| crystal | symmetry | system | theory | remark | result |
|---|---|---|---|---|---|
| Al2PAs | P3m1 | +2.4% biaxial strain in the (0001) plane | DFT (PBEsol) | - | transverse speed of sound in a polycrystal 3.696 km/s; elastic Debye temperature 433.4 K |
| ordered HgTe0.25S0.75 | P-43m | - | PET-OMAD-S (machine-learned potential) | - | transverse speed of sound in a polycrystal 1.345 km/s; elastic Debye temperature 149.6 K |
| NbZr2CN2 | I4mm | - | DFT (PBEsol) | - | lowest optical phonon at the zone centre (negative if imaginary) 163.1 cm⁻¹ |
| hexagonal LaCl3 | P63/m | - | DFT (PBEsol) | - | shear modulus (Hill average) 18.99 GPa; Young's modulus (Hill average) 48.51 GPa; elastic constant C11 50.55 GPa; elastic constant C12 20.35 GPa; elastic constant C13 30.82 GPa |
| C40 VSi2 | - | - | DFT (PBE) | - | density of states within about 0.2 eV of the Fermi level 0.575 states/eV per atom |
| AgCuGa | P3m1 | - | DFT (PBEsol) | without LO-TO splitting | top optical phonon 209 cm⁻¹ |
| TiNb2 | P-3m1 | - | DFT (PBEsol) | - | bulk modulus 159 GPa |
| ordered HfSi0.25Ge0.75S | I-42m | - | DFT-LDA | - | energy of mixing from HfSiS and HfGeS in the P4/nmm structure 2.964 meV/atom |